Simulation summary

- tetragonal PbSnSeTe (space group P4/nmm), (001) biaxial strain, ε = +1.5%: r2SCAN+rVV10 volume per atom 31 Å³ per atom
- anatase titanium(IV) oxide (space group I4<sub>1</sub>/amd), uniaxial strain ∥ [100]: -1.5%: HSE06 hybrid DFT computed band gap E<sub>g</sub> 3.8 eV [experiment: unstrained TiO2 (anatase, I41/amd): band gap = 3.21 eV (indirect)]
- hexagonal AlPtZr (space group P-62m), -3% strain along the [1-100] axis, no transverse cell relaxation: HSE06 hybrid DFT (remark: doubtful: the average over energy may be far from the value at the Fermi level itself, and can even change the other way) electronic DOS in a window of about ±0.2 eV centered on the Fermi energy 0.516 states/eV per atom
- rhombohedral Al<sub>4</sub>AuNi<sub>2</sub> (space group R-3m): MACE-MPA-0 (machine-learned potential) C<sub>44</sub> 42.37 GPa, isotropic Poisson ratio (VRH) 0.347, v<sub>L</sub> (polycrystal) 4.865 km/s, polycrystalline transverse sound velocity 2.356 km/s, Debye temperature Θ<sub>D</sub> from the average sound velocity 312.6 K